First-principles data

* V6NiGe in No. 200: r²SCAN shear modulus 97 GPa, Young's modulus 251 GPa
* LaN2(10-1) in No. 15: r²SCAN adsorption energy of whole H2 in r2SCAN -0.14 eV
* ScInTe3 in No. 160: vdW-DF-cx density 6.00 g/cm³, energy above competing phases 60 meV/atom
* Ba3Sn5(111) in No. 63: RPBE adsorption energy of OH by RPBE -1.42 eV, adsorption energy of OOH by RPBE 1.75 eV, adsorption energy of OH less that of OOH by RPBE -3.178 eV
* BaGdO2 in R-3m, interstitial Si: r²SCAN (remark: with one O atom pushed out of its site) binding energy of one added Si atom -2.87 eV, volume that one added Si atom takes up 34.9 Å³
* Pd6B(101) in No. 15: RPBE adsorption energy of whole O2 in RPBE -0.59 eV
* Ba8HgNi7F32 in No. 1: r2SCANh band gap by r2SCANh 4.27 eV
* Y3Rh2Si3 in No. 63: r²SCAN density 6.05 g/cm³, energy above competing phases 2 meV/atom, cohesive energy 5.71 eV/atom, states at Fermi level 0.47 per eV per atom
* beta-trilithium phosphate(010): DD-RSH-CAM, as a correction to r2SCAN electron affinity by DD-RSH-CAM -1.58 eV, ionisation energy by DD-RSH-CAM at the most stable face 9.35 eV
* InSbSe in No. 11: r2SCAN+rVV10 bulk modulus 21 GPa
* BaSnCl2F2(111) in No. 99: r²SCAN (remark: perhaps lowered by a distortion) surface energy 0.2 J/m2
* PbTeSe3 in Pnma: HSE theoretical band gap 0.5 eV
* CdAlAsSe in No. 29: r2SCAN, without spin-orbit coupling, over all directions electron effective mass 0.14 m_e
* MgHg2Te3 in No. 9, start: r²SCAN: G₀W₀@r2SCAN least direct gap by G0W0 from r2SCAN 1.21 eV, excess of the least direct gap over the band gap by G0W0 from r2SCAN 0.00 eV
* Ag2ZnSiSe4 in I-4, neutral Se vacancy: r²SCAN change of the net moment by a vacancy 0.00 μB
* MnCoAs in No. 62, double counting: fixed, kelvin: 600: r2SCAN+DMFT at 600 K with a fixed double counting magnetic ions' share of the states at the poorer edge of the gap by DMFT, taken as 0 if there is no gap or a wide band sets it 0.00 %